{"formula": "Ti₃Cu₂Al(010) slab", "sg": "#59", "case": "12.5 Å thick layer", "xc": "DFT (LDA)", "mean NN distance [Å]": 2.543, "z_max − z_min of the slab's atomic positions [Å]": 11.20, "shortest interatomic distance d_min [Å]": 2.424}